Computed values

Sr2SnRuO6 (C2/m) by r2SCAN => lattice constant a 9.791 Å, lattice constant b 5.619 Å, lattice constant c 5.711 Å, density 6.359 g/cm³, mean distance to the nearest neighbour 2.104 Å, β of the conventional cell 125.3 °